| crystal | space group | case | method | height of H above the film's highest atom [Å] | shortest distance from adsorbed H to Al [Å] |
|---|---|---|---|---|---|
| CuAl2 | I4/mcm | free-standing 3.11 nm thick (110) film, 29 atomic layers, both faces Al-terminated and cut 1.35 Å above the next Al layer, with 4.9 H atoms/nm² adsorbed in an ordered layer on the top face | r2SCAN | 1.04 | 1.78 |